Simulation summary

PBEsol gives Au8Ga2Sb [C2/m] a mean distance from Au to its 8 nearest neighbours of 2.833 Å.
r2SCAN predicts that Mg4CuAu2Ge [C2/m] has a mean distance from Au to its 8 nearest neighbours of 2.809 Å and a mean distance from Cu to its 8 nearest neighbours of 2.809 Å.